Q: What does SevenNet-0 (machine-learned potential) give for awaruite (Ni3Fe) (-3% strain along the [110] axis, no transverse cell relaxation)?
A: The elastic strain energy is 8.120 meV per atom and the uniaxial stress (+ tensile, − compressive) is -8.340 GPa.

Task: estimate the PBEsol result for AlBNP (P3m1) (+1.5% biaxial strain in the (0001) plane).
Answer: elastic strain energy 6.662 meV per atom and direction-averaged in-plane stress σip (positive for tension) 6.119 GPa

Q: What does PET-OMat-S (machine-learned potential) give for indium monosulfide (Pnnm, No. 58) (under biaxial strain of +1% in the (100) plane)?
A: The elastic strain energy is 0.773 meV per atom and the direction-averaged in-plane stress σip (positive for tension) is 0.432 GPa.

Q: What does PBEsol give for lithium oxide (Fm-3m, No. 225) (+4.5% shear, axes [001] and [110])?
A: The elastic strain energy is 2.964 meV per atom and the shear component of the stress tensor is 2.631 GPa.